First-principles data

H diffusion along the coincidence interface of Ru(0001) with β-Si3N4(0001) (lattices matched 25:3 by surface cells, in-plane rotation 30°, Si$_3$N$_4$ lattice strained to fit by 2.6% and 2.6%) was studied in RPBE (remark: the same calculation in r2SCAN missed its lab check; an idealized interface), where its substitutional hydrogen energy relative to the most stable hydrogen state there equals 1.26 eV and its E(H_i) − E(most stable H state there) equals 0.00 eV.
Within r²SCAN, H diffusion along the coincidence interface of Mo(110) with Si-terminated 3C-SiC(111) (lattices matched 6:5 by surface cells, in-plane rotation 19.5°, SiC lattice strained to fit by 2.3% and 0.2%) (remark: this method missed its lab check; an idealized interface) is found to have a substitutional hydrogen energy relative to the most stable hydrogen state there of 0.89 eV and an E(H_i) − E(most stable H state there) of 0.00 eV.